formula, symmetry, case, functional, result, measured
PbO, "P4_2/mmc, tetragonal", -, r2SCAN meta-GGA, B0 67 GPa, PbO (phase not stated): bulk modulus = 23.1 GPa
cubic antiperovskite Ca3PbO, -, -, SevenNet-l3i5 (machine-learned potential), E_form -1.56 eV/atom, -
SnSi2Ge3, "Cm, monoclinic", Cm configuration, LAK, effective mass of electrons 0.08 m_e, -
TiCoSi, "P-62m, hexagonal", -, r2SCAN meta-GGA, computed Eg 0.00 eV, -